Compound	Case	Method	Remark	CBM depth below vacuum [eV]
BiSbSTe2	sheet	PBE+D3	doubtful	4.28
GaSe	sheet, two layers, turned 180°, Se over Se	LAK	-	3.42